Computed values

## CaCu2Si2 (I4/mmm)
r2SCAN results
K0: 101 GPa
expt.: bulk modulus = 93 GPa

## Y4BeBr5 (C2/m)
r2SCAN+rVV10 results
elongation of the Wulff shape: 2.32
flatness of the equilibrium crystal shape: 1.273
fractional area of the dominant set of symmetry-equivalent faces on the Wulff polyhedron: 45 %
⟨γ⟩_Wulff: 0.38 J m-2
nanoparticle formation energy (size 5 nm): -1.385 eV/atom
equilibrium crystal shape (ECS) sphericity Ψ: 0.77

## La4Ge2Sb (I-42d)
r2SCAN results
remark: the magnetic order is undecided
maximum magnetic moment on an individual atom: 0.05 μB
Js: 0.03 T
unsigned degree of spin polarisation at EF: 21 %
energy of the lowest non-ferromagnetic order relative to the ferromagnetic state: 1 meV per magnetic atom

## Ho(TeO3)Cl (Pnma)
HSE06 results
remark: 4f levels left out
calculated minimum direct band gap: 5.21 eV

## LaIr2B2 (Fddd)
r2SCAN+rVV10 results
elongation of the Wulff shape: 1.12
flatness of the equilibrium crystal shape: 1.126
fractional area of the dominant set of symmetry-equivalent faces on the Wulff polyhedron: 49 %
⟨γ⟩_Wulff: 1.85 J m-2
nanoparticle formation energy (size 5 nm): -0.603 eV/atom
equilibrium crystal shape (ECS) sphericity Ψ: 0.94

## Ca3GaAs3 (Pnma)
r2SCAN+rVV10 results
volume per atom: 24 Å^3/atom

## bismuth copper oxyselenide (BiCuOSe) (P4/nmm)
r2SCAN results
volume per atom: 17 Å^3/atom

## MgZn2-type YRu2, (10-10)-oriented surface
r2SCAN results
r²SCAN ΔE_ads(F): -2.908 eV

## Ca3RhSb2 (Pnma)
r2SCAN+rVV10 results
theoretical density: 4.76 g/cm^3
decomposition energy ΔEd (compound minus competing phases): 53 meV per atom
cohesion energy: 4.01 eV/atom
DOS at EF: 0.32 per eV per atom

## GdNiGa4 (Cmcm)
r2SCAN results
K0: 95 GPa

## BaGaAlO4 (C2)
r2SCAN results
energy of the self-trapped hole level above the valence band maximum: 2.30 eV
self-trapping energy of the hole polaron: 0.838 eV

## DyCoSn (Pnma)
PBEsol results
shear modulus: 38 GPa
elastic modulus (E): 101 GPa

## Mg2VO4 (I4_1/amd)
r2SCAN+U results
remark: the magnetic order is undecided
maximum magnetic moment on an individual atom: 0.76 μB
Js: 0.16 T
energy of the lowest non-ferromagnetic order relative to the ferromagnetic state: 0.0 meV per magnetic atom

## Ni15PdSi8O32 (C2/m)
r2SCAN+U results
remark: the magnetic order is undecided
maximum magnetic moment on an individual atom: 1.71 μB
Js: 0.09 T
energy of the lowest non-ferromagnetic order relative to the ferromagnetic state: -3 meV per magnetic atom

## GdFeNi4 (P-6m2), (21-32)-oriented surface
r2SCAN results
surface energy σ: 2.0 J m-2

## HfCuSi (Pnma)
r2SCAN results
formation energy per atom: -0.6 eV/atom